DFT results

3C-SiC (F-43m, cubic), O-for-C substitution paired with a C vacancy defect (OC–VC), 3C polytype, charge +1, spin 1/2, about Cs symmetry, nucleus: C with 4 Si at 1.86 to 1.91 Å, 1.88 Å from the atom with the most spin, mean of 2 alike
functional: PBEsol on HSE06 geometries
isotropic ¹³C hyperfine coupling a: 15.9 MHz
axial ¹³C hyperfine coupling b (A∥ = a + 2b): 1.87 MHz
net spin on the atom (in its Voronoi cell): 0.020 electrons